{"compound": "Ag₂PdCoF₆", "space_group": "#2", "system": "(110)-oriented surface, 12.8 Å film", "method": "HSE06 hybrid DFT", "magnetic moment per atom [μB/atom]": 0.30}
{"compound": "AgCu₄Al₂", "space_group": "#139", "system": "(100)-oriented surface, 4.5 Å film", "method": "r2SCAN+D3(BJ)-ATM", "vacuum work function [eV]": 4.19}
{"compound": "Cu₂Ag₇", "space_group": "#162", "method": "MACE-MPA-0 (machine-learned potential)", "average volume per atom [Å³/atom]": 16.8}
{"compound": "Ga₅Al₂Sb₇", "space_group": "#160", "system": "neutral missing gallium atom (v_Ga) (site 4 of 5), 42-atom cell, from the pure elements", "method": "GGA-PBEsol", "remark": "doubtful: it relaxed to a cell whose proportions differ from the given one's by over 8%", "ΔEf [eV]": 2.04}
{"compound": "MgSc₂Ni", "space_group": "#123", "system": "silver substituting for magnesium (Ag_Mg), 1 in 8", "method": "r2SCAN+SOC", "density of states N(E) averaged over approximately EF ± 0.4 eV [states/eV per atom]": 0.715}
{"compound": "Mn₂Fe₂Co", "space_group": "#160", "method": "r2SCAN meta-GGA", "remark": "without LO-TO splitting", "highest phonon wavenumber at q = 0 (without LO–TO splitting) [cm⁻¹]": 293}
{"compound": "LaO₂", "space_group": "#38", "system": "(010)-oriented surface, 7.4 Å film", "method": "HISS", "calculated direct band gap [eV]": 3.568}
{"compound": "Sc₂SbSe", "space_group": "#62", "system": "tin substituting for antimony (Sn_Sb), 1 in 8", "method": "r2SCAN meta-GGA", "substitution energy E_sub [eV]": 0.84}
{"compound": "HfAlC₂", "space_group": "#123", "system": "(110)-oriented surface, 11.3 Å film", "method": "HISS", "calculated electronic band gap [eV]": 0.00}
{"compound": "Sc₂Cu₂In", "space_group": "#127", "system": "nickel substituting for copper (Ni_Cu), 1 in 12", "method": "HSE06 hybrid DFT", "density of states N(E) averaged over approximately EF ± 0.4 eV [states/eV per atom]": 0.536}
{"compound": "PdSe2", "space_group": "Pa-3", "method": "r2SCAN+SOC", "density of states N(E) averaged over approximately EF ± 0.4 eV [states/eV per atom]": 0.558}
{"compound": "KICl2", "space_group": "P63/mmc", "system": "rubidium at the potassium position, 1 out of 8", "method": "HSE06 hybrid DFT", "calculated maximum gap around the Fermi energy [eV]": 3.225, "calculated electronic gap between occupied and empty levels [eV]": 3.225}